Simulation summary

| compound | symmetry | case | theory | remark | result |
|---|---|---|---|---|---|
| SrPt1.5Cu0.5Sb2 | P4/nmm | random alloy | r2SCAN | The cell didn't keep the structure that is given, since the atoms of one kind of site moved 0.30 Å together, so its values are those of a distorted form | mixing energy -0.2 meV/atom; interaction parameter -0.003 eV per shared site; density 9.40 g/cm³; volume above Vegard's law 0.2 % |
| orthorhombic aluminum hafnium oxide Al2HfO5 | Cmcm, No. 63 | oxygen monovacancy (V_O), site 8f at 0 0.31 0.56 | HSE06 | further charges may be stable | transition level above valence band (+2/0) 5.14 eV; transition level below conduction band (+2/0) 1.68 eV |
| monoclinic aluminum vanadium oxide AlVO4 | C2/m, No. 12 | fluorine substituting for oxygen (F_O), site 4i at 0.14 0 0.01, in the growth that favours it most | r2SCAN with HSE06 band edges | further charges may be stable | formation energy with Fermi level in mid gap -0.30 eV |
| bcc Cr | - | Pt at infinite dilution | r2SCAN | it replaces Cr | heat of solution from its element -0.28 eV; heat of solution at saturation 0.68 eV; change of volume 7.1 Å³ per solute atom; solute moment 0.4 μB |
| Ca5Ga2Sb6 | Pbam | (110) surface, ending in Ga over Sb, from the bulk band edges | r2SCAN+rVV10 | - | ionization potential 4.53 eV |
| orthorhombic barium indium gallium oxide Ba2InGaO5 | Imma, No. 74 | oxygen monovacancy (V_O), site 8g at 0.25 0.01 0.25 | r2SCAN with HSE06 band edges | further charges may be stable | unpaired electrons (charge +2) 0.00; unpaired electrons (charge +1) 1; unpaired electrons (charge 0) 0.00 |
| monoclinic ordered Mg0.125Zn0.875O | Cm, No. 8 | magnesium antisite on the zinc site (Mg_Zn), site 2a at 0.58 0 0.67 | DD-RSH-CAM | - | transition level above valence band (+2/0) 0.23 eV; transition level below conduction band (+2/0) 4.14 eV |
| C | Fd-3m | Be on C's site | HSE06 | shallow levels aren't counted | highest stable charge 1 e; lowest stable charge -2 e |
| monoclinic scandium rhodium oxide ScRhO3 (10-1) | P2_1/c, No. 14 | top layer a half-occupied layer of O, then Sc | r2SCAN | - | surface energy 2.07 J/m2 |
| AlSb1−xNx (x = 0.036) | F-43m, No. 216 | random solid solution | HSE06 | - | theoretical band gap with spin-orbit coupling 1.02 eV |
| LaTixY1−xO3 (x = 0.125) | Pnma, No. 62 | random solid solution | r2SCAN+U | - | mean nearest neighbour distances (Ti–O) 2.11 Å; mean nearest neighbour distances (Y–O) 2.26 Å |
| monoclinic MgSeO3·2H2O (001) | P2_1/c, No. 14 | top layer O, then OH | r2SCAN | - | surface energy 0.32 J/m2 |